Calculated properties

Crystal & Symmetry & Functional & Result \\
\hline
Cu5AuZn7 & Imm2 & r2SCAN meta-GGA & 3d orbital population per Cu atom (occupied states) 9.8; occupied Cu 3d band center relative to the Fermi level -3.36 eV; 5d orbital population per Au atom (occupied states) 9.8; occupied Au 5d band center relative to the Fermi level -4.61 eV; 3d orbital population per Zn atom (occupied states) 10; occupied Zn 3d band center relative to the Fermi level -7.63 eV \\
Sc₆RuSn₂ & P6̄2m & r2SCAN meta-GGA & 3d orbital population per Sc atom (occupied states) 1.8; occupied Sc 3d band center relative to the Fermi level -1.53 eV; 4d orbital population per Ru atom (occupied states) 7.5; occupied Ru 4d band center relative to the Fermi level -2.31 eV; 5s orbital population per Sn atom (occupied states) 1.4; occupied Sn 5s band center relative to the Fermi level -7.67 eV \\
Hf₂Co₃Ir & R3̄m & r2SCAN meta-GGA & 5d orbital population per Hf atom (occupied states) 3.1; occupied Hf 5d band center relative to the Fermi level -2.88 eV; 3d orbital population per Co atom (occupied states) 7.7; occupied Co 3d band center relative to the Fermi level -2.69 eV; 5d orbital population per Ir atom (occupied states) 8.0; occupied Ir 5d band center relative to the Fermi level -3.55 eV \\
La₂ScIn & P4/mmm & r2SCAN meta-GGA & 5d orbital population per La atom (occupied states) 2.5; occupied La 5d band center relative to the Fermi level -1.18 eV; 4f orbital population per La atom (occupied states) 0.1; occupied La 4f band center relative to the Fermi level -0.70 eV; 3d orbital population per Sc atom (occupied states) 1.6; occupied Sc 3d band center relative to the Fermi level -0.77 eV \\
TiNiPt₂ & I4/mmm & r2SCAN meta-GGA & 3d orbital population per Ti atom (occupied states) 2.8; occupied Ti 3d band center relative to the Fermi level -2.69 eV; 3d orbital population per Ni atom (occupied states) 8.9; occupied Ni 3d band center relative to the Fermi level -1.42 eV; 5d orbital population per Pt atom (occupied states) 8.9; occupied Pt 5d band center relative to the Fermi level -3.94 eV \\
VInSn4 & P4/mcc & r2SCAN meta-GGA & 3d orbital population per V atom (occupied states) 4.0; occupied V 3d band center relative to the Fermi level -1.55 eV; 5s orbital population per In atom (occupied states) 1.3; occupied In 5s band center relative to the Fermi level -4.81 eV; 5p orbital population per In atom (occupied states) 1.8; occupied In 5p band center relative to the Fermi level -4.11 eV \\
Ba₂Pt₄In₃Ge & P4̄m2 & r2SCAN meta-GGA & 5p orbital population per In atom (occupied states) 2.1; occupied In 5p band center relative to the Fermi level -3.06 eV; 4s orbital population per Ge atom (occupied states) 1.6; occupied Ge 4s band center relative to the Fermi level -8.31 eV; 4p orbital population per Ge atom (occupied states) 2.9; occupied Ge 4p band center relative to the Fermi level -2.88 eV \\
LaIr₂SnP & P4/nmm & r2SCAN meta-GGA & 5d orbital population per La atom (occupied states) 2.2; occupied La 5d band center relative to the Fermi level -3.08 eV; 4f orbital population per La atom (occupied states) 0.2; occupied La 4f band center relative to the Fermi level -2.13 eV; 5d orbital population per Ir atom (occupied states) 8.0; occupied Ir 5d band center relative to the Fermi level -3.18 eV \\
CeHg₃Se₂F₆ & C2/m & r2SCAN+rVV10 & 5d orbital population per Ce atom (occupied states) 1.2; VBM-referenced center of mass of the occupied Ce 5d partial DOS -3.91 eV; 4f orbital population per Ce atom (occupied states) 0.8; VBM-referenced center of mass of the occupied Ce 4f partial DOS -2.50 eV; 5d orbital population per Hg atom (occupied states) 9.9; VBM-referenced center of mass of the occupied Hg 5d partial DOS -5.49 eV \\
SrAgZn₂Al & Imm2 & r2SCAN meta-GGA & 4d orbital population per Ag atom (occupied states) 9.8; occupied Ag 4d band center relative to the Fermi level -5.32 eV; 3d orbital population per Zn atom (occupied states) 10; occupied Zn 3d band center relative to the Fermi level -7.41 eV; 3p orbital population per Al atom (occupied states) 3.1; occupied Al 3p band center relative to the Fermi level -2.41 eV \\
Zr2NiPt & P21/m & r2SCAN meta-GGA & 4d orbital population per Zr atom (occupied states) 3.0; occupied Zr 4d band center relative to the Fermi level -2.50 eV; 3d orbital population per Ni atom (occupied states) 8.8; occupied Ni 3d band center relative to the Fermi level -2.16 eV; 5d orbital population per Pt atom (occupied states) 8.8; occupied Pt 5d band center relative to the Fermi level -4.39 eV \\
Li₂HfTiPt₂In₂ & P4̄m2 & r2SCAN meta-GGA & 5s orbital population per In atom (occupied states) 1.1; VBM-referenced center of mass of the occupied In 5s partial DOS -6.20 eV; 5p orbital population per In atom (occupied states) 2.8; VBM-referenced center of mass of the occupied In 5p partial DOS -2.52 eV \\
GdOI & P4/nmm & r2SCAN+rVV10 & 5p orbital population per I atom (occupied states) 5.3; VBM-referenced center of mass of the occupied I 5p partial DOS -1.40 eV \\
bismuth magnesium titanate (Bi₂MgTiO₆) & P1 & r2SCAN meta-GGA & 2p orbital population per O atom (occupied states) 5.0; VBM-referenced center of mass of the occupied O 2p partial DOS -2.35 eV \\
YRh4Ga6 & P-6m2 & r2SCAN meta-GGA & 4d orbital population per Y atom (occupied states) 1.9; occupied Y 4d band center relative to the Fermi level -2.60 eV; 4d orbital population per Rh atom (occupied states) 8.4; occupied Rh 4d band center relative to the Fermi level -2.68 eV; 4s orbital population per Ga atom (occupied states) 1.1; occupied Ga 4s band center relative to the Fermi level -6.84 eV \\
MgW4O12 & P-42m & r2SCAN+U & 5d orbital population per W atom (occupied states) 3.1; occupied W 5d band center relative to the Fermi level -6.43 eV; 2p orbital population per O atom (occupied states) 4.9; occupied O 2p band center relative to the Fermi level -5.37 eV \\